First-principles data

HSE06 hybrid DFT gives V substituting for Nb in ZrNbTe4 [P-3m1] (1 in 4) (remark: doubtful: it includes the strain energy of another functional's geometry) a substitution energy of -0.68 eV.
HSEsol gives neutral H_{i} in orthorhombic Ti3NTe [Cmcm] (periodic cell with 30 atoms) a density of states within about 0.4 eV of the Fermi level of 0.499 states/eV per atom.
GAM gives the (11-20) surface of Sc4IrCoNi2 [R-3m] (11.1 Å film) a density of states within about 0.2 eV of the Fermi level of 0.670 states/eV per atom.
DFT (PBEsol) predicts that Pd_{Ge} in trigonal germanium (Ge) [P-3m1] (1 out of 36) (remark: doubtful) has a substitution energy of 0.39 eV.
r2SCAN meta-GGA predicts that neutral Rh_{Au} in tetragonal Mg2RhAu4 [I4/mmm] (periodic cell with 28 atoms) has a mean outward shift of the defect site's first shell of neighbours of -0.048 Å and a largest shift of a host atom of 0.079 Å.
DFT (PBEsol) gives the (11-20) surface of Ga3AlP2Sb2 [P3m1] (6.1 Å film) a surface energy of 0.54 J/m2.
WC gives neutral V_{Au} in hexagonal HfAuAl [P-6m2] (36-site supercell, all Δμ = 0 relative to the elemental phases) (remark: doubtful: it includes the strain energy of another functional's geometry) a formation energy of 2.73 eV.
r2SCAN meta-GGA gives orthorhombic HfZr2AlC [Cmc21] a density of states within about 0.4 eV of the Fermi level of 0.599 states/eV per atom and an energy of mixing from Zr3AlC and Hf3AlC in the Cmcm structure of 0.580 meV/atom.
HSE06 hybrid DFT gives Y_{Eu} in tetragonal EuBi2O4Br [P4/mmm] (1 out of 4) (remark: doubtful: it includes the strain energy of another functional's geometry) a substitution energy of -1.75 eV.
rVV10 predicts that S substituting for Se (next to 1 Ir and 2 Sn) in IrSnSe4 [C2/m] (1 in 24) has a substitution energy of -0.27 eV.
r2SCAN meta-GGA predicts that hexagonal Ca3Sb2P [P63] has a density of 3.653 g/cm³, a mean distance to the nearest neighbour of 2.917 Å, a lattice constant a of 8.200 Å, a lattice constant c of 6.163 Å, a mean distance from P to its nearest neighbour of 2.615 Å and a mean distance from Sb to its nearest neighbour of 2.848 Å.
DFT (PBEsol) gives rhombohedral Co3Ni2(10-11) [R-3m] (film 6.3 angstroms in thickness) a net magnetic moment of 1.31 μB/atom.